First-principles data

Ti3SnO8 (P2) by harmonic phonons in HSE06 (as a correction to r²SCAN's) → HSE06 rms displacement of Ti along one axis at 298 K 0.064 Å, Ti phonon band center from HSE06 307 1/cm